Calculated properties

Compound, Symmetry, System, Method, Remark, Result
InGaZnO4 in the amorphous phase, -, "O atom (neighbours Zn at 2.06 Å (which has 4 O), In at 2.11 Å (5 O), In at 2.15 Å (5 O), In at 2.24 Å (6 O); 2.32 Å from the defect) at an O vacancy (charge +2; the missing O was bonded to 2 In, 1 Ga and 1 Zn; nearest metals In at 2.3 Å, In at 2.3 Å, Zn at 2.5 Å, Ga at 2.9 Å and Ga at 3.2 Å)", HSE06 ΔSCF on r2SCAN geometries, "not checked against measurements; a learned potential made the glass; without the cell's charged background, about 0.2 eV higher per unit of positive charge", ΔEB(O 1s) with respect to the pristine-film O average 0.86 eV
non-crystalline Ga-Zn oxide of metal composition Ga:Zn = 2:1, -, "O atom (neighbours Ga at 1.86 Å (which has 4 O), Ga at 1.93 Å (5 O), Ga at 1.99 Å (4 O); 2.18 Å from the defect) at an O vacancy holding one H (charge -1; as H on metal; the missing O was bonded to 3 Ga; nearest metals Ga at 1.9 Å, Ga at 1.9 Å, Ga at 2.3 Å, Zn at 3.2 Å and Ga at 3.3 Å)", LAK ΔSCF on r2SCAN geometries, "not checked against measurements; a learned potential made the glass; metals trap two of the electrons, and in HSE06 such forms are almost never as stable as charge +1; without the cell's charged background, about 0.2 eV higher per unit of positive charge", ΔEB(O 1s) with respect to the pristine-film O average 0.62 eV
amorphous In-Ga-Zn oxide (In:Ga:Zn = 3:1:1), -, "O atom (of a hydroxyl; neighbours In at 2.20 Å (which has 5 O), In at 2.26 Å (5 O), In at 2.36 Å (4 O); H at 0.972 Å; 0.97 Å from the defect) at an O vacancy holding two H (charge +2; as one H on metal and a hydroxyl; the missing O was bonded to 2 In and 2 Zn; nearest metals In at 2.0 Å, Zn at 2.2 Å, In at 2.4 Å, Zn at 2.7 Å and Zn at 3.1 Å)", HSE06 ΔSCF on r2SCAN geometries, "a learned potential made the glass; without the cell's charged background, about 0.2 eV higher per unit of positive charge", ΔEB(O 1s) with respect to the pristine-film O average 2.02 eV
wurtzite ZnO, P6_3mc, "arsenic atom occupying a zinc lattice site (As_Zn), charge +1, atom: O with 1 As at 1.84 Å and 3 Zn at 2.07 to 2.13 Å, 1.8 Å from the defect", PBEsol ΔSCF on r2SCAN geometries, such values missed their lab check, ΔEB(O 1s) relative to the perfect crystal 1.29 eV
amorphous phase of In-Ga-Zn-O with 1:3:2 cation stoichiometry, -, "O atom (neighbours Ga at 1.92 Å (which has 4 O), In at 2.17 Å (5 O), In at 2.22 Å (6 O), In at 2.47 Å (6 O)), undefected host, quenched structure no. 1", LAK ΔSCF on r2SCAN geometries, not checked against measurements; a learned potential made the glass, ΔEB(O 1s) with respect to the pristine-film O average -0.01 eV
wurtzite AlN, P63mc, "O on N's site next to S on N's site, charge 0, atom: O with 3 Al at 1.76 to 1.88 Å, part of the defect", HSE06 ΔSCF on r2SCAN geometries, such values missed their lab check, O 1s core-level binding energy shift relative to substitutional O on the N site in charge state +1 -2.78 eV
pristine molybdenum (110) substrate, -, "O atom (bonded to C and Hf) of intact adsorbed Hf(OMe)4, θ = 0.89 nm⁻²", PBEsol ΔSCF on r2SCAN+rVV10 geometries, not checked against measurements; the hole is probably overscreened in this small cell, "core-level O 1s binding-energy shift (relative to O bonded to C and Hf in gaseous Hf(OMe)4, after adding the adsorbate-free surface's work function) -0.65 eV"
amorphous phase of In-Ga-Zn-O with 10:1:1 cation stoichiometry, -, "O atom (neighbours In at 2.13 Å (which has 5 O), In at 2.16 Å (5 O), In at 2.28 Å (6 O), In at 2.42 Å (5 O); 2.72 Å from the defect) at an O vacancy (charge 0; the missing O was bonded to 4 In; nearest metals In at 1.9 Å, In at 2.1 Å, In at 2.3 Å, In at 2.3 Å and In at 3.4 Å)", LAK ΔSCF on r2SCAN geometries, not checked against measurements; a learned potential made the glass, ΔEB(O 1s) with respect to the pristine-film O average 0.06 eV
amorphous HfO2 on amorphous SiO2, -, O atom (bonded to 3 Hf at 2.02 to 2.40 Å; 3.8 Å from the defect's centre; 4.3 Å into the amorphous HfO2 from the interface) at a regular Hf atom (as a self-trapping site) (charge -1; spin moment 1 μB; 2.0 Å into the amorphous HfO2 from the interface) in a stack, r2SCAN ΔSCF on HSE06 geometries, atoms' shifts narrowly missed their lab check; one small model of the interface; the mean of any spin-split line; includes a wider rearrangement of the stack, change in the same atom's O 1s binding energy on introducing the defect -0.22 eV
bare W(110), -, "O atom (bonded to 3 W of the surface; one of 4 alike) of reacted RuO4 (split into Ru (on W) and 4 × O (on W)), coverage 0.88 per nm²", PBEsol ΔSCF on r2SCAN+rVV10 geometries, not checked against measurements; other products may be lower, O 1s core-level shift (CLS) from O bound to Ru in gas-phase RuO4 after conversion to the vacuum scale by adding the adsorbate-free surface's work function -3.80 eV
α-quartz SiO2, P3221, "Zr on Si's site next to a vacancy of O, charge 0, atom: O with 1 Si at 1.61 Å and 1 Zr at 1.92 Å, 1.9 Å from the defect", HSE06 ΔSCF on r2SCAN geometries, such values missed their lab check, ΔEB(O 1s) relative to the perfect crystal -0.87 eV
amorphous In-Ga-Zn oxide (In:Ga:Zn = 2:1:1), -, "O atom (neighbours Ga at 1.87 Å (which has 5 O), In at 2.09 Å (4 O), In at 2.19 Å (5 O); 1.52 Å from the defect) at an O vacancy (charge +2; the missing O was bonded to 2 In, 1 Ga and 1 Zn; nearest metals In at 2.1 Å, Zn at 2.4 Å, Ga at 2.4 Å, In at 2.7 Å and In at 3.5 Å)", HSE06 ΔSCF on r2SCAN geometries, "not checked against measurements; a learned potential made the glass; the structure isn't a minimum in HSE06; without the cell's charged background, about 0.2 eV higher per unit of positive charge", ΔEB(O 1s) with respect to the pristine-film O average 0.66 eV
non-crystalline In-Zn oxide of metal composition In:Zn = 1:1, -, O atom (of those within 4 Å) whose 1s level changes most at an O vacancy holding two H (charge 0), LAK ΔSCF on r2SCAN geometries, not checked against measurements; a learned potential made the glass; some sites include a lasting rearrangement of the glass, "O 1s BE shift vs. the defect-free film's O mean (average of 4 sites) 0.09 eV; shift in O 1s core-electron binding energy (ΔCEBE) from the O average of the film without defects, minimum of 4 sites -0.15 eV; highest O 1s core-level shift among 4 sites, relative to the mean O 1s binding energy of the defect-free film 0.41 eV; 1σ scatter in ΔEB(O 1s) over 4 sites 0.23 eV"
SiO2 on Si(001) under 1.5% biaxial tension, -, "O atom (bonded to 2 Si at 1.63 to 1.68 Å with an angle of 121°; 3.3 Å from the defect's centre; 0.5 Å into the Si from the interface) at a Si dangling bond (backed by three Si, a model of the Pb1 centre) (charge 0; spin moment 1 μB; 1.1 Å into the Si from the interface) in a stack", r2SCAN ΔSCF on HSE06 geometries, atoms' shifts narrowly missed their lab check; one small model of the interface; the mean of any spin-split line; includes this model's interface dipole, O 1s binding energy shift relative to the average inside the defect-free amorphous SiO2 -1.57 eV
amorphous Al2O3 on amorphous InGa3Zn2O8, -, "O atom (bonded to 1 H at 0.98 Å, 1 Ga at 1.99 Å, 1 Zn at 2.17 Å and 1 In at 2.44 Å; bonded to the added H; 4.0 Å into the amorphous InGa3Zn2O8 from the interface) at Hf on Ga's site with added H (charge +2; 2.5 Å into the amorphous InGa3Zn2O8 from the interface) in a stack", HSE06 ΔSCF, atoms' shifts narrowly missed their lab check; one small model of the interface; includes a wider rearrangement of the stack, change in the same atom's O 1s binding energy on introducing the defect 2.27 eV
bare Co(0001), -, "O atom (bonded to Mo, and to Co of the surface) of intact adsorbed MoO2Cl2, coverage 1.19 per nm²", PBEsol ΔSCF on r2SCAN+rVV10 geometries, "not checked against measurements; partly dissociated, with a bond stretched by over 18%; at best metastable, as a reacted form is lower", O 1s core-level shift (CLS) from O bound to Mo in gas-phase MoO2Cl2 after conversion to the vacuum scale by adding the adsorbate-free surface's work function -3.11 eV
amorphous Al2O3 on bixbyite In2O3(001), -, O atom (bonded to 3 Al at 1.79 to 1.82 Å; 4.6 Å into the amorphous Al2O3 from the interface) in a stack, PBEsol ΔSCF on HSE06 geometries, atoms' shifts narrowly missed their lab check; one small model of the interface; includes this model's interface dipole, core-level O 1s binding-energy shift (relative to the mean line inside the bixbyite In2O3) 0.70 eV; initial-state part of the O 1s shift (relative to the mean line inside the bixbyite In2O3) -0.80 eV; final-state (screening) part of the O 1s shift (relative to the mean line inside the bixbyite In2O3) 1.50 eV
bilayer of a-Al2O3 on top of a-In3GaZn2O8, -, "O atom (bonded to 1 H at 1.01 Å, 1 Zn at 2.02 Å and 2 In at 2.12 to 2.41 Å; bonded to the added H; 6.6 Å into the amorphous In3GaZn2O8 from the interface) at Sn on In's site with added H (charge +2; 7.1 Å into the amorphous In3GaZn2O8 from the interface) in a stack", HSE06 ΔSCF, atoms' shifts narrowly missed their lab check; one small model of the interface, O 1s binding energy shift relative to the average inside the defect-free amorphous In3GaZn2O8 1.99 eV
amorphous phase of In-Ga-Zn-O with 4:1:1 cation stoichiometry, -, "O atom (neighbours Zn at 2.05 Å (which has 6 O), In at 2.11 Å (5 O), In at 2.15 Å (5 O), In at 2.25 Å (6 O)), undefected host, quenched structure no. 1", HSE06 ΔSCF on r2SCAN geometries, not checked against measurements; a learned potential made the glass, ΔEB(O 1s) with respect to the pristine-film O average -0.32 eV
clean NiSi(010) slab (Miller indices referred to the Pnma cell with b shortest), -, "O atom (bonded to Si and 2 Ni of the surface) of reacted O3 (split into O (on Si) and 2 × O (on Ni and Si)), θ = 0.89 nm⁻²", PBEsol ΔSCF on r2SCAN+rVV10 geometries, "not checked against measurements; the thin slab distorts; the surface is metastable, as it has a lower form; other products may be lower", "O 1s binding energy plus the adsorbate-free surface's work function, minus the same level's binding energy for O bonded to O in gas-phase O3 -6.53 eV"
SiO2 on Si0.75Ge0.25(001) strained to Si, -, O atom (bonded to 2 Si at 1.65 to 1.66 Å with an angle of 148°; 3.7 Å from the defect's centre; 0.2 Å into the Si0.75Ge0.25 from the interface) at interstitial H (charge -1; 3.4 Å into the Si0.75Ge0.25 from the interface) in a stack, r2SCAN ΔSCF on HSE06 geometries, atoms' shifts narrowly missed their lab check; one small model of the interface; the alloy is an ordered stand-in; includes this model's interface dipole, O 1s binding energy shift relative to the average inside the defect-free amorphous SiO2 -1.54 eV
amorphous HfO2 on monolayer MoS2, -, O atom (bonded to 3 Hf at 1.98 to 2.23 Å; 1.4 Å from the defect's centre; 4.5 Å into the amorphous HfO2 from the interface) at interstitial H (charge +1; 3.7 Å into the amorphous HfO2 from the interface) in a stack, r2SCAN ΔSCF on HSE06+D3(BJ) geometries, atoms' shifts narrowly missed their lab check; one small model of the interface, O 1s binding energy shift relative to the average inside the defect-free amorphous HfO2 0.50 eV
amorphous phase of In-Ga-Zn-O with 1:3:6 cation stoichiometry, -, "O atom (neighbours Zn at 1.86 Å (which has 4 O), Zn at 1.90 Å (4 O), Zn at 1.92 Å (4 O)), undefected host, quenched structure no. 1", HSE06 ΔSCF on r2SCAN geometries, not checked against measurements; a learned potential made the glass, ΔEB(O 1s) with respect to the pristine-film O average -0.75 eV
hydroxyl-covered monoclinic HfO2(-111) with OH densities of 2.3 nm⁻² (terminal) and 2.3 nm⁻² (bridging), -, "O atom (in C8H13HfO; bonded to C and Hf, and to Hf of the surface) of the adsorbed product of the step O-H* + Hf(MeCp)2Me(OMe) → O-Hf(MeCp)Me(OMe)* + MeCpH, θ = 0.76 nm⁻²", PBEsol ΔSCF on r2SCAN+rVV10 geometries, not checked against measurements; the product may have lower forms, core-level O 1s binding-energy shift (relative to O bonded to C and Hf in gaseous Hf(MeCp)2Me(OMe)) 0.42 eV
ordered Hf0.5Zr0.5O2, Pc, "hydrogen interstitial (H_i), polar orthorhombic phase, Hf and Zr in alternate (001) planes, charge +1, atom: O with 1 H at 0.98 Å, 2 Hf at 2.16 to 2.26 Å and 1 Zr at 2.35 Å, 1.0 Å from the defect", r2SCAN ΔSCF, such values missed their lab check, "O 1s XPS chemical shift vs. the equivalent site in the defect-free crystal 2.56 eV; O 1s core-level binding energy shift relative to the average over O sites in the perfect crystal 2.34 eV; O 1s BE shift due to initial-state effects, relative to the same lattice site in the pristine bulk 1.85 eV; final-state term of the O 1s CLS (referenced to the equivalent site in the defect-free bulk) 0.71 eV"
amorphous Si3N4 with 4.3 NH2 and 4.3 NH per nm², -, "O atom (in C6MoO6; bonded to C; 5.1 Å above the adsorbate-free surface's top heavy atom) of reacted Mo(CO)6 (turned into C6H2MoNO6 (with NH2 from the slab, on Si)), coverage 0.86 per nm²", PBEsol ΔSCF on r2SCAN+rVV10 geometries, "not checked against measurements; one small patch, and a learned potential made the glass; the surface is metastable, as it has a lower form; other products may be lower", core-level O 1s binding-energy shift (relative to O bonded to C in gaseous hexacarbonylmolybdenum) -3.01 eV
amorphous phase of In-Ga-Zn-O with 5:1:6 cation stoichiometry, -, "O atom (neighbours Zn at 1.98 Å (which has 4 O), In at 2.07 Å (4 O), Zn at 2.09 Å (4 O), Zn at 2.13 Å (4 O); 2.54 Å from the defect) at an O vacancy (charge +2; the missing O was bonded to 2 In and 2 Zn; nearest metals In at 2.5 Å, Zn at 2.6 Å, Zn at 2.6 Å, Zn at 2.6 Å and In at 2.7 Å)", LAK ΔSCF on r2SCAN geometries, "not checked against measurements; a learned potential made the glass; without the cell's charged background, about 0.2 eV higher per unit of positive charge", ΔEB(O 1s) with respect to the pristine-film O average 0.71 eV
Si4O5N2 on Si(001), -, O atom (bonded to 2 Si at 1.62 to 1.64 Å with an angle of 131°; 0.2 Å from the defect's centre; 3.2 Å into the amorphous Si4O5N2 from the interface) at an N vacancy (charge -1; 3.0 Å into the amorphous Si4O5N2 from the interface) in a stack, HSE06 ΔSCF, atoms' shifts narrowly missed their lab check; one small model of the interface; atoms move off their sites, O 1s binding energy shift relative to the average inside the defect-free amorphous Si4O5N2 -0.89 eV
bilayer of a-HfO2 on top of a-InGa3Zn2O8, -, O atom (bonded to 2 Ga at 1.87 to 1.96 Å and 1 In at 2.24 Å; 2.7 Å from the defect's centre; 2.5 Å into the amorphous InGa3Zn2O8 from the interface) at an O vacancy (charge 0; 2.5 Å into the amorphous InGa3Zn2O8 from the interface) in a stack, HSE06 ΔSCF, atoms' shifts narrowly missed their lab check; one small model of the interface, O 1s binding energy shift relative to the average inside the defect-free amorphous InGa3Zn2O8 -0.41 eV
amorphous In-Ga-Zn oxide (In:Ga:Zn = 1:1:2), -, "O atom (neighbours Ga at 1.85 Å (which has 4 O), In at 2.08 Å (5 O), In at 2.19 Å (4 O); 3.57 Å from the defect) at an O vacancy (charge 0; the missing O was bonded to 1 In, 1 Ga and 2 Zn; nearest metals Zn at 1.6 Å, In at 1.9 Å, Zn at 2.3 Å, Ga at 2.5 Å and Zn at 3.2 Å)", r2SCAN ΔSCF, not checked against measurements; a learned potential made the glass; it may ionize in a larger cell; includes a lasting rearrangement of the glass, ΔEB(O 1s) with respect to the pristine-film O average -0.23 eV
amorphous phase of In-Ga-Zn-O with 3:2:1 cation stoichiometry, -, "O atom (neighbours Zn at 1.96 Å (which has 4 O), In at 1.99 Å (4 O), In at 2.07 Å (5 O)), undefected host, quenched structure no. 2", LAK ΔSCF on r2SCAN geometries, not checked against measurements; a learned potential made the glass, ΔEB(O 1s) with respect to the pristine-film O average 0.06 eV
non-crystalline In-Zn oxide of metal composition In:Zn = 1:2, -, "O atom (neighbours Zn at 2.03 Å (which has 5 O), In at 2.09 Å (3 O), In at 2.11 Å (5 O), Zn at 2.14 Å (4 O); 2.93 Å from the defect) at an O vacancy (charge 0; the missing O was bonded to 3 In and 1 Zn; nearest metals In at 1.2 Å, Zn at 2.1 Å, In at 2.3 Å, In at 3.1 Å and In at 3.2 Å)", LAK ΔSCF on r2SCAN geometries, not checked against measurements; a learned potential made the glass; the structure isn't a minimum in HSE06, ΔEB(O 1s) with respect to the pristine-film O average -0.39 eV